{"compound": "FeGa3", "space_group": "P42/mnm", "method": "r2SCAN", "shear modulus [GPa]": 75, "Young's modulus [GPa]": 186}
{"compound": "Zr4MnCu", "space_group": "P4/mcc", "method": "r2SCAN", "shear modulus [GPa]": 11, "Young's modulus [GPa]": 31}
{"compound": "orthorhombic LaScO3", "space_group": "Pnma", "method": "r2SCAN", "shear modulus [GPa]": 86, "Young's modulus [GPa]": 221}
{"compound": "Ta2Mn", "space_group": "I4/mmm", "method": "r2SCAN", "shear modulus [GPa]": 111, "Young's modulus [GPa]": 287}
{"compound": "CeB2C", "space_group": "R-3m", "system": "NM calculation", "method": "r2SCAN", "shear modulus [GPa]": 123, "Young's modulus [GPa]": 297}
{"compound": "BaPtI6", "space_group": "R-3", "method": "r2SCAN", "shear modulus [GPa]": 5, "Young's modulus [GPa]": 14}
{"compound": "TeSe", "space_group": "P1", "method": "r2SCAN+rVV10", "shear modulus [GPa]": 14, "Young's modulus [GPa]": 35}
{"compound": "Fe5AlSi4", "space_group": "P4/mmm", "method": "r2SCAN", "shear modulus [GPa]": 158, "Young's modulus [GPa]": 393}
{"compound": "AlB2-type TiB2", "space_group": "P6/mmm", "method": "r2SCAN", "shear modulus [GPa]": 266.5, "Young's modulus [GPa]": 596, "measured": "shear modulus 263 GPa, Young's modulus 510 GPa (fiber)"}
{"compound": "chalcopyrite MgSiAs2", "method": "r2SCAN+rVV10", "shear modulus [GPa]": 32, "Young's modulus [GPa]": 82}
{"compound": "InSbS4", "space_group": "I-4", "method": "r2SCAN", "shear modulus [GPa]": 8, "Young's modulus [GPa]": 20}
{"compound": "BaBe3O4", "space_group": "P-62c", "method": "r2SCAN", "shear modulus [GPa]": 82, "Young's modulus [GPa]": 207}